At the r²SCAN level, cubic N1 Zr1 [Fm-3m, #225] ((110)[1-10] shear with a fixed superimposed hydrostatic pressure of 8 GPa, other stresses relaxed to their hydrostatic values, stress and strain in excess of the hydrostatic preload) shows a strain perpendicular to the slip plane at a shear strain of 1.4% of 0.0 %, a strain perpendicular to the slip plane at a shear strain of 3.5% of 0.2 %, a strain perpendicular to the slip plane at a shear strain of 7% of 0.8 % and a strain perpendicular to the slip plane at a shear strain of 10.5% of 1.8 %.
According to r²SCAN, cubic Cu1 Pd1 [Pm-3m, #221] (shear plane (110), shear direction [1-11], remaining stresses zero) has a strain perpendicular to the slip plane at a shear strain of 1.4% of 0.0 % and a strain perpendicular to the slip plane at a shear strain of 3.5% of 0.1 %.
According to r²SCAN, CoSi2 [Fm-3m] (fluorite-type structure, in shear on (111) along [11-2], other stresses relaxed) has a strain perpendicular to the slip plane at a shear strain of 1.4% of 0.0 %, a strain perpendicular to the slip plane at a shear strain of 3.5% of -0.1 %, a strain perpendicular to the slip plane at a shear strain of 7% of -0.2 %, a strain perpendicular to the slip plane at a shear strain of 10.5% of -0.5 %, a strain perpendicular to the slip plane at a shear strain of 14% of -0.8 % and a strain perpendicular to the slip plane at a shear strain of 17.5% of -1.1 %.
According to r²SCAN, orthorhombic Hf1 O2 [Pca21, #29] (polar orthorhombic cell, lattice parameters b < c < a, shear along [001] on (110), other stresses fully relaxed) has a strain perpendicular to the slip plane at a shear strain of 1.4% of 0.0 %, a strain perpendicular to the slip plane at a shear strain of 3.5% of 0.0 %, a strain perpendicular to the slip plane at a shear strain of 5.2% of 0.0 %, a strain perpendicular to the slip plane at a shear strain of 6.1% of 0.1 %, a strain perpendicular to the slip plane at a shear strain of 7% of 0.1 % and a strain perpendicular to the slip plane at a shear strain of 8.8% of 0.2 %.